crystal	symmetry	system	method	remark	E − E(R3m ordering) [meV/atom]
LiGaSe2	R3m	Pm ordered phase, 50% dissimilar pairs	DFT (PBEsol)	-	-0.005
In2PAs	P-4m2	-	DFT (r2SCAN)	-	-1.260
Cd3ZnS3Se	Ima2	-	DFT (r2SCAN)	-	1.019
InGaN2	F-43m	-	GFN1-xTB (tight binding)	-	2.515
Zn2SSe	P-4m2	-	Stillinger-Weber (force field)	-	-1.908
Al2SbP	P-4m2	Pm ordered phase, 67% dissimilar pairs	DFT (PBEsol)	-	-14.94
TaSSe	P2/m	-	DFT-LDA	doubtful: it includes the strain energy of another functional's geometry	-8.106
Ga2PSb	F-43m	-	DFT (PBE)	-	0.315
PbSnSTe	Cm	-	hybrid DFT (HSE06)	doubtful: it includes the strain energy of another functional's geometry	-6.087
Sc2OSeTe	P1	-	LAK	doubtful: it includes the strain energy of another functional's geometry	-1.443
Al2CO	Ima2	-	PBE+D3(BJ)	-	-67.90
Cd2SeTe	P-4m2	-	DFT (PBEsol)	-	-4.087